Computed values

Task: estimate the rVV10 result for a sheet of Re2STe3 in P-1 (2 layers).
Answer: VBM depth below vacuum 4.92 eV

Q: What does SOGGA give for the (100) surface plane of Li2BaSiTe4 in I-42m, no. 121 (15.0 Å film)?
A: The VBM depth below vacuum is 5.29 eV.

Task: estimate the HSE06 result for the (010) surface of PbCd3S4 in Cm (8.4 Å film).
Answer: VBM depth below vacuum 5.69 eV

Q: What does HSE06 give for a (100)-oriented film of InGaN2 (about 8 Å thick ({11-20} on the underlying hexagonal axes), with Sc for the outermost In)?
A: The VBM depth below vacuum is 5.07 eV.

Task: estimate the r2SCAN+rVV10 result for the (010) surface plane of SrSn5Te6 in C2/m, no. 12 (20.2 Å film).
Answer: VBM depth below vacuum 4.87 eV

Task: estimate the HISS+SOC result for a free-standing 2D crystal of Hf2S3Se in Pm, no. 6 (3 layers) (remark: doubtful).
Answer: VBM depth below vacuum 6.90 eV

Q: What does LDA give for a free-standing 2D crystal of SbSeCl in C2/m, no. 12 (4 layers)?
A: The VBM depth below vacuum is 6.03 eV.

Q: What does HSE06 give for the (100) surface plane of Ga5P2Sb3 in Imm2, no. 44 (8.3 Å film)?
A: The VBM depth below vacuum is 5.25 eV.

Task: estimate the r2SCAN+rVV10 result for the (11-20) surface plane of SrTa2O6 in P-31m, no. 162 (10.6 Å film).
Answer: VBM depth below vacuum 8.02 eV

Task: estimate the LDA result for a (010)-oriented film of Cd4ZnS5 (about 10 Å thick ({110} on the underlying cubic axes), with Te for the outermost S).
Answer: VBM depth below vacuum 4.97 eV

Q: What does HLE16 give for the (010) surface of CuAlSSe in Cc (3.8 Å film)?
A: The VBM depth below vacuum is 7.43 eV.

Q: What does vdW-DF-cx give for the (100) surface plane of BaZnTiSe4 in P4/nbm, no. 125 (8.1 Å film)?
A: The VBM depth below vacuum is 5.85 eV.

Task: estimate the HSE06+D3(BJ) result for a sheet of WSSe in Pnma (2 layers).
Answer: VBM depth below vacuum 5.49 eV

Q: What does r2SCAN+rVV10 give for the (101) surface plane of FeIn2Se4 in I-42m, no. 121 (5.1 Å film)?
A: The VBM depth below vacuum is 5.23 eV.

Task: estimate the TPSS result for the (11-20) surface plane of KCrS2 in P-3m1, no. 164 (7.2 Å film).
Answer: VBM depth below vacuum 3.28 eV

Q: What does HSE06 give for the (11-20) surface plane of Tl2MnSnCl6 in R-3, no. 148 (14.8 Å film) (remark: not the ground state)?
A: The VBM depth below vacuum is 6.35 eV.

Task: estimate the HSE06 result for the (110) surface plane of Ag5Te2Se in C2/c, no. 15 (8.7 Å film).
Answer: VBM depth below vacuum 5.62 eV

Task: estimate the HSEsol result for a neutral vacancy on the O sublattice (next to 1 Mg and 2 Si) in a sheet of MgSnSi2O6 (30-atom cell) (remark: doubtful).
Answer: VBM depth below vacuum 3.69 eV

Task: estimate the r2SCAN result for the (11-20) surface plane of RbTlI2 in R3m, no. 160 (14.7 Å film).
Answer: VBM depth below vacuum 5.30 eV

Task: estimate the HSEsol result for a free-standing 2D crystal of HgHI in P1, no. 1 (2 layers).
Answer: VBM depth below vacuum 6.63 eV

Q: What does MS0 give for the (110) surface plane of AuO in I4_1/a, no. 88 (9.6 Å film)?
A: The VBM depth below vacuum is 6.26 eV.

Q: What does HISS give for the (001) surface plane of TiSe2 in Fd-3m, no. 227 (7.5 Å film)?
A: The VBM depth below vacuum is 6.08 eV.

Q: What does SG4 give for a (010)-oriented film of Mg5CdS6 (about 11 Å thick ({110} on the underlying cubic axes))?
A: The VBM depth below vacuum is 4.87 eV.

Task: estimate the PBEsol+D3(BJ) result for the (110) surface plane of GaAl2As3 in Cmc2_1, no. 36 (12.0 Å film).
Answer: VBM depth below vacuum 5.25 eV

Q: What does HSE12s give for the (11-20) surface plane of BeZnTe2 in P3m1, no. 156 (4.1 Å film)?
A: The VBM depth below vacuum is 6.37 eV.

Task: estimate the r2SCAN-L result for a free-standing 2D crystal of W2Mo3Se10 in Cm, no. 8 (2 layers).
Answer: VBM depth below vacuum 5.08 eV

Q: What does PBEsol give for the (100) surface plane of Zn2NBr in Pna2_1, no. 33 (6.2 Å film)?
A: The VBM depth below vacuum is 5.69 eV.

Q: What does optB88-vdW give for the (001) surface plane of KGaSe2 in C2/c, no. 15 (21.4 Å film)?
A: The VBM depth below vacuum is 5.24 eV.

Q: What does r2SCAN give for the (010) surface plane of SrSiO3 in Pna2_1, no. 33 (22.5 Å film)?
A: The VBM depth below vacuum is 5.68 eV.

Task: estimate the HSE06 result for the (001) surface plane of ScNb2O6 in P2_1/c, no. 14 (11.3 Å film).
Answer: VBM depth below vacuum 5.52 eV

Q: What does HISS give for a free-standing 2D crystal of In8TeS2Se5 (remark: doubtful)?
A: The VBM depth below vacuum is 6.63 eV.

Task: estimate the LDA result for a free-standing 2D crystal of Bi2S2Se in R-3m, no. 166 (1 layer).
Answer: VBM depth below vacuum 6.49 eV